compound & symmetry & functional & result \\
\hline
LiBC2O4F2 & Cmcm & DFT (r2SCAN) & formation energy from the elements -2.02 eV atom⁻¹ \\
HfPbLi₂F₈ & I4̄ & r2SCAN shifted to the HSE06 gap & optical absorption edge at 1 μm⁻¹ (direct transitions only) 7.38 eV; computed absorption onset energy minus bandgap 0.07 eV; optical absorption edge at 10 μm⁻¹ (direct transitions only) 7.38 eV; direct absorption coefficient at 589 nm 0.00 per μm; ideal solar cell efficiency for a 0.5 μm thick absorber with direct absorption only 0.0 % \\
LiB₂N₂H₁₁ & P2₁/c & r2SCAN+rVV10 & conduction-band effective mass 1.40 mₑ \\
ZnPdIrMg & F4̄3m & DFT (r2SCAN) & closest Mg–Ir contact distance 2.65 Å; closest Pd–Zn contact distance 2.65 Å \\
C₈H₁₂N₆NiO₆ & P2₁/c & r2SCAN+rVV10 & energy separation to the next valence band of the same spin 0.20 eV \\
yavapaiite-type BaTiP₂O₈ & - & DFT (r2SCAN) & average net Bader charge per Ba atom 1.72 e; average net Bader charge per Ti atom 2.46 e; average net Bader charge per P atom 3.89 e; average net Bader charge per O atom -1.50 e \\
Hf2FeRh & P4/mmm & DFT (r2SCAN) & N(EF) with SOC 0.54 per eV per atom; atomization energy per atom with SOC 6.04 eV atom⁻¹ \\
C₁₁H₉CuIN₃O & P1̄ & r2SCAN+rVV10 & closest O–H contact distance 0.98 Å; closest C–H contact distance 1.08 Å; closest C–N contact distance 1.29 Å; smallest carbon–carbon separation d_min 1.38 Å; closest Cu–N contact distance 2.01 Å; closest H–I contact distance 2.49 Å \\
CoGaTeO6 & C2/c & r2SCAN+U & Ga quadrupolar coupling constant CQ (absolute value) 9.69 MHz; highest NQR transition frequency for Ga 4.86 MHz; electric field gradient Vzz at Te 3.33 ×10²¹ V/m²; tellurium electric field gradient (EFG) asymmetry parameter 0.82 \\
C21H14N2O3 & P21 & r2SCAN+rVV10 shifted to the HSE06 gap & long-wavelength refractive index 1.86; optical dielectric constant 3.45; index of refraction at 589 nm 1.94; birefringence Δn at long wavelengths 0.249; optical birefringence at 589 nm 0.292; Abbe number 12 \\
Au₅Rb₄Fr & P4/mmm & DFT (r2SCAN) & energy above hull (E_hull) 23 meV/atom; volumetric mass density 7.22 g/cm^3; formation energy E_f calculated with spin–orbit coupling (SOC) -0.242 eV atom⁻¹ \\
In₅Rh₆Hf & Cmmm & DFT (r2SCAN) & bare intraband plasma frequency ħω_p 3.88 eV; minimum unscreened ħω_p over polarizations 3.06 eV; lowest plasmon frequency 12.42 eV; solar-weighted absorptance of an optically thick sample 47 %; T_vis of a 10 nm film 25 %; bandwidth of hyperbolic dispersion 0.00 eV \\
Al₄CuPdY₂ & Amm2 & DFT (r2SCAN) & CIE L* 79; CIELAB red-green coordinate a* -2; CIELAB yellow-blue coordinate b* 2; chroma in the CIE L*a*b* colour space 3 \\
InPd₂La₅ & I4/mcm & DFT (r2SCAN) & occupation n_5d per La atom 2.1; occupied La 5d band center relative to the Fermi level -1.54 eV; occupation n_4f per La atom 0.1; occupied La 4f band center relative to the Fermi level -1.43 eV; occupation n_4d per Pd atom 9.2; occupied Pd 4d band center relative to the Fermi level -3.45 eV \\
RhAgNaF₆ & P4₂nm & DFT (r2SCAN) & occupation n_4d per Ag atom 9.7; occupied Ag 4d band center relative to the Fermi level -1.75 eV; occupation n_4d per Rh atom 6.8; occupied Rh 4d band center relative to the Fermi level -2.92 eV; occupation n_2p per F atom 5.6; occupied F 2p band center relative to the Fermi level -4.31 eV \\
double perovskite MoMgBa₂O₆ & - & r2SCAN+SOC & valence-band spin-orbit splitting ΔSO 0.018 eV; SOC-induced valence-band spin splitting 0.00 meV; VB spin-splitting coefficient α 0.00 eV Å; conduction-electron spin splitting 0.00 meV; conduction-band spin-splitting coefficient α 0.00 eV Å \\
PdRb₂O₂ & Immm & r2SCAN shifted to the HSE06 gap & long-wavelength refractive index 2.01; optical dielectric constant 4.04; index of refraction at 589 nm 2.07; birefringence Δn at long wavelengths 0.276; optical birefringence at 589 nm 0.324; Abbe number 22 \\
InAgRb₂F₆ & Fm3̄m & r2SCAN+SOC & Eg (r2SCAN+SOC) 2.30 eV \\
BiSc₄AsTe₂ & P2/m & DFT (r2SCAN) & single-crystal elastic constant C44 55.8 GPa; single-crystal elastic constant C55 51.9 GPa; single-crystal elastic constant C66 43.6 GPa; single-crystal elastic constant C15 -13.7 GPa; single-crystal elastic constant C25 15.0 GPa; single-crystal elastic constant C35 -0.3 GPa \\
USr₂Rb₃S₆ & C2/m & r2SCAN+rVV10 shifted to the HSE06 gap & long-wavelength refractive index 2.03; optical dielectric constant 4.12; index of refraction at 589 nm 2.11; birefringence Δn at long wavelengths 0.047; optical birefringence at 589 nm 0.060; Abbe number 16 \\
Rb₂Np₃O₁₄Te₂ & P1̄ & hybrid DFT (HSE06) & computed smallest direct gap 3.38 eV \\
InCu₂Pt₈ & C2/m & DFT (r2SCAN) & Fermi-level DOS projected onto Pt 5d orbitals (per eV per Pt atom) 0.80; Fermi-level DOS projected onto Cu 3d orbitals (per eV per Cu atom) 0.24; Fermi-level DOS projected onto In 5s orbitals (per eV per In atom) 0.044; Fermi-level DOS projected onto In 5p orbitals (per eV per In atom) 0.16 \\
Ga₂Ag₃Sr₂ & Cmcm & DFT (r2SCAN) & V/N 24.1 Å^3/atom \\
Tl2InNpI6 & R3 & r2SCAN+U & Np local moment 3.87 μ_B \\
InHg & R3̄m & DFT (r2SCAN) & Fermi-level DOS projected onto Hg 5d orbitals (per eV per Hg atom) 0.021; Fermi-level DOS projected onto In 5s orbitals (per eV per In atom) 0.10; Fermi-level DOS projected onto In 5p orbitals (per eV per In atom) 0.57 \\
Zn₃Pd₂RhZr₃ & P6̄2m & DFT (r2SCAN) & Zn quadrupolar coupling constant CQ (absolute value) 7.56 MHz; highest NQR transition frequency for Zn 2.27 MHz \\
Bi₂ZnTi₈ & C2/m & DFT (r2SCAN) & magnetic moment per atom 0.00 μB per atom \\
Gd₄O₇BCl & P2₁/c & DFT (r2SCAN) & V/N 14.6 Å^3/atom \\
Co₂HfSc₂ & C2/c & DFT (r2SCAN) & V/N 17.5 Å^3/atom \\
FeWP₂O₈ & P2₁/m & r2SCAN+U & asymptotic Curie temperature -36 K \\
Sc3ZnC & Imma & DFT (r2SCAN) & volumetric mass density 3.94 g/cm^3 \\
MnY₂C₂ & C2/m & DFT (r2SCAN) & occupation n_4d per Y atom 1.9; occupation n_3d per Mn atom 5.6; occupied Mn 3d band center relative to the Fermi level -2.74 eV; occupation n_2p per C atom 3.4; occupied C 2p band center relative to the Fermi level -2.59 eV \\